r²SCAN gives layered hexagonal (held flat) Al0.75Sc0.25N with In on 4.17% of the cation sites (stress-free, one quasi-random Al34Sc12In2N48 cell) (remark: the same calculation in HSE06 missed its lab check) a calculated band gap (counting any defect levels) of 2.30 eV.
PBEsol ΔSCF on r2SCAN+rVV10 geometries predicts that a C atom (in C3H9AlNO; bonded to H, O and 2 C) of the adsorbed product of the step N-AlMe(OiPr)* + NH3 → N-Al(NH2)(OiPr)* + CH4 (earlier: AlMe2(OiPr) monomer binds at N-H and loses Me as CH4) on AlN(10-10) surface with every topmost Al capped by one NH₂ and every topmost N by one H (surface coverage 1.08 nm⁻²) (remark: not checked against measurements; the product may have lower forms) has a core-level C 1s binding-energy shift (relative to C bonded to H, O and 2 C in gaseous AlMe2(OiPr)) of -1.03 eV.